Calculated properties

Crystal & System & Functional & Remark & Result \\
\hline
H at an interstitial site in amorphous Ga-Zn oxide (Ga:Zn = 1:2 at. ratio) & simulation cell of 156 atoms, sample ID 3 & DD-PBE0 + transition-state theory with r²SCAN prefactors & a learned potential made the glass; the activation energy is too high, to judge by measurements & log10 of the defect's diffusivity in cm²/s (at 100 °C, Fermi level at the conduction band minimum, with trapping at charge -1) -19.7; log10 of the defect's diffusivity in cm²/s (at 200 °C, Fermi level at the conduction band minimum, with trapping at charge -1) -15.8 \\
V_O in a-In-Ga-Zn-O (In:Ga:Zn = 1:1:4) & simulation cell of 156 atoms, sample ID 4 & DD-PBE0 + transition-state theory with r²SCAN prefactors & a learned potential made the glass; not checked against measurements; corrected for the glass's own relaxation & log10 of the defect's diffusivity in cm²/s (at 100 °C, Fermi level at the conduction band minimum, with trapping at charge 0) -30.4; log10 of the defect's diffusivity in cm²/s (at 200 °C, Fermi level at the conduction band minimum, with trapping at charge 0) -24.0; log10 of the defect's diffusivity in cm²/s (at 300 °C, Fermi level at the conduction band minimum, with trapping at charge 0) -19.9 \\
H at an interstitial site in amorphous Ga-Zn oxide (Ga:Zn = 2:1 at. ratio) & simulation cell of 168 atoms, sample ID 7 & HSE06 + transition-state theory with r²SCAN prefactors & a learned potential made the glass; the activation energy is too high, to judge by measurements & log10 of the defect's diffusivity in cm²/s (charge +1, at 100 °C) -15.6; log10 of the defect's diffusivity in cm²/s (charge +1, at 200 °C) -12.9; log10 of the defect's diffusivity in cm²/s (charge +1, at 300 °C) -11.1; log10 of the defect's diffusivity in cm²/s (charge +1, at 400 °C) -9.8 \\
interstitial hydrogen in amorphous indium gallium zinc oxide (In:Ga:Zn = 3:1:1) & mean value over samples & HISS + transition-state theory with r²SCAN prefactors & a learned potential made the glass; the activation energy is too high, to judge by measurements & log10 of the defect's diffusivity in cm²/s (charge +1, at 100 °C) -18.8 \\
an O vacancy in amorphous Ga-Zn oxide (Ga:Zn = 1:5) & 150-atom sample no. 6 & HSE06 (relaxed in HSE06) + transition-state theory with r²SCAN prefactors & a learned potential made the glass; not checked against measurements; corrected for the glass's own relaxation & log10 of the defect's diffusivity in cm²/s (at 100 °C, Fermi level at the conduction band minimum, with trapping at charge 0) -21.8; log10 of the defect's diffusivity in cm²/s (at 200 °C, Fermi level at the conduction band minimum, with trapping at charge 0) -17.0; log10 of the defect's diffusivity in cm²/s (at 300 °C, Fermi level at the conduction band minimum, with trapping at charge 0) -13.9; log10 of the defect's diffusivity in cm²/s (at 400 °C, Fermi level at the conduction band minimum, with trapping at charge 0) -11.7 \\
hydrogen interstitial in a-Ga2O3 & mean value over samples & HISS + transition-state theory with r²SCAN prefactors & a learned potential made the glass; the activation energy is too high, to judge by measurements & log10 of the defect's diffusivity in cm²/s (at 100 °C, Fermi level at the conduction band minimum, with trapping at charge -1) -29.1; log10 of the defect's diffusivity in cm²/s (at 200 °C, Fermi level at the conduction band minimum, with trapping at charge -1) -23.2; log10 of the defect's diffusivity in cm²/s (at 300 °C, Fermi level at the conduction band minimum, with trapping at charge -1) -19.4; log10 of the defect's diffusivity in cm²/s (at 400 °C, Fermi level at the conduction band minimum, with trapping at charge -1) -16.7 \\
interstitial H in amorphous In-Hf-Zn oxide (In:Hf:Zn = 3:1:2) & 145-atom sample no. 3 & DD-PBE0 + transition-state theory with r²SCAN prefactors & a learned potential made the glass; the activation energy is too high, to judge by measurements on In-Ga-Zn oxides & log10 of the defect's diffusivity in cm²/s (at 100 °C, Fermi level at the conduction band minimum, with trapping at charge -1) -18.6; log10 of the defect's diffusivity in cm²/s (at 200 °C, Fermi level at the conduction band minimum, with trapping at charge -1) -15.0; log10 of the defect's diffusivity in cm²/s (at 300 °C, Fermi level at the conduction band minimum, with trapping at charge -1) -12.7; log10 of the defect's diffusivity in cm²/s (at 400 °C, Fermi level at the conduction band minimum, with trapping at charge -1) -11.1 \\
an O vacancy in amorphous In2O3 & 180-atom sample no. 5 & HISS + transition-state theory with r²SCAN prefactors & a learned potential made the glass; not checked against measurements & log10 of the defect's diffusivity in cm²/s (charge +2, at 100 °C) -17.0; log10 of the defect's diffusivity in cm²/s (charge +2, at 200 °C) -13.7; log10 of the defect's diffusivity in cm²/s (charge +2, at 300 °C) -11.6; log10 of the defect's diffusivity in cm²/s (charge +2, at 400 °C) -10.1 \\